Computed values

Task: estimate the r2SCAN meta-GGA result for AlPt2Mn2Si (P21/m) (remark: the magnetic order is undecided).
Answer: maximum local magnetic moment 3.97 μ_B, magnetic polarization J 1.04 T, absolute spin polarisation at the Fermi level 25 % and magnetic energy difference ΔE = E_other − EFM (lowest-energy other order) 3 meV per magnetic atom

Task: estimate the r2SCAN+rVV10 result for VLa2Te4 (Imma).
Answer: maximum local magnetic moment 2.58 μ_B, magnetic polarization J 0.00 T and magnetic energy difference ΔE = E_other − EFM (lowest-energy other order) -5 meV per magnetic atom